Simulation summary

Task: estimate the ωB97X-D3(BJ) result for gaseous Mo(tBu)Cl5⁺ (doublet, rearranged, cation of: (tert-butyl)pentachloromolybdenum).
Answer: E_ZPE 3.546 eV

Task: estimate the ωB97X-D3(BJ) result for gaseous InCl(OH2)⁺ (doublet, cation of: aquachloroindium).
Answer: E_ZPE 0.686 eV, lowest harmonic vibrational wavenumber 83 cm-1 and largest harmonic wavenumber 3863 cm-1

Q: What does ωB97X-D3(BJ) give for gaseous AlMeCl⁺ (singlet, cation of: chloro(methyl)aluminium)?
A: The E_ZPE is 1.025 eV, the lowest harmonic vibrational wavenumber is 136 cm-1 and the largest harmonic wavenumber is 3161 cm-1.

Task: estimate the ωB97X-D3(BJ) result for gaseous IBr (name: iodine monobromide).
Answer: E_ZPE 0.018 eV and harmonic vibrational frequency 296 cm-1

Task: estimate the ωB97X-D3(BJ) result for gaseous MnF4 (name: manganese tetrafluoride).
Answer: E_ZPE 0.248 eV, lowest harmonic vibrational wavenumber 94 cm-1 and largest harmonic wavenumber 819 cm-1

Q: What does ωB97X-D3(BJ) give for gaseous SiH3(OH) (name: silanol)?
A: The E_ZPE is 1.055 eV, the lowest harmonic vibrational wavenumber is 200 cm-1 and the largest harmonic wavenumber is 3934 cm-1.

Q: What does ωB97X-D3(BJ) give for gaseous HfS2⁻ (doublet, anion of: hafnium disulfide)?
A: The E_ZPE is 0.065 eV.

Task: estimate the ωB97X-D3(BJ) result for gaseous CFCl2Br⁻ (doublet, anion of: bromodichlorofluoromethane).
Answer: E_ZPE 0.236 eV, lowest harmonic vibrational wavenumber 65 cm-1 and largest harmonic wavenumber 1083 cm-1

Task: estimate the ωB97X-D3(BJ) result for gaseous BH3(OMe2)⁻ (doublet, in loosely held pieces, anion of: (dimethyl ether)trihydridoboron) (remark: the ion is at best metastable).
Answer: E_ZPE 2.856 eV

Task: estimate the ωB97X-D3(BJ) result for gaseous V(NEtMe)2⁻ (quintet, anion of: bis(ethylmethylamido)vanadium).
Answer: E_ZPE 5.911 eV

Task: estimate the ωB97X-D3(BJ) result for gaseous SiCpF2⁻ (singlet, rearranged, anion of: (cyclopentadienyl)difluorosilicon).
Answer: E_ZPE 2.391 eV

Q: What does ωB97X-D3(BJ) give for gaseous Al(allyl)Me2⁻ (doublet, anion of: (allyl)dimethylaluminium) (remark: the ion is at best metastable)?
A: The E_ZPE is 3.723 eV.

Q: What does ωB97X-D3(BJ) give for gaseous SiFCl2 (name: dichlorofluorosilyl radical)?
A: The E_ZPE is 0.169 eV.

Q: What does ωB97X-D3(BJ) give for gaseous Ga(NMe2)2 (name: bis(dimethylamido)gallium)?
A: The E_ZPE is 4.464 eV.

Task: estimate the ωB97X-D3(BJ) result for gaseous ZnMe(NHMe)⁺ (doublet, cation of: methyl(methylamido)zinc).
Answer: E_ZPE 2.407 eV

Q: What does ωB97X-D3(BJ) give for gaseous Zr(MeCp)Me(OMe)⁻ (singlet, anion of: methoxo(methyl)(methylcyclopentadienyl)zirconium)?
A: The E_ZPE is 5.027 eV.